First-principles data

We ran HSE06 on a Hg atom occupying an In lattice site (site 2 of 3) in In3Al5P6As2 (space group Pm, monoclinic) (1 in 6) (remark: doubtful: it includes the strain energy of another functional's geometry) and found that its energy of substitution is 1.9 eV.
When Co2Cu2Al (001) (space group I4/mmm, tetragonal) (14.2 Å film) is calculated with LDA, the electronic density of states near the Fermi level (within about 0.2 eV) is 1.180 states/eV per atom, the spin polarization ratio near the Fermi energy is -64.24 % and the maximum atom-resolved spin moment is 0.707 μB.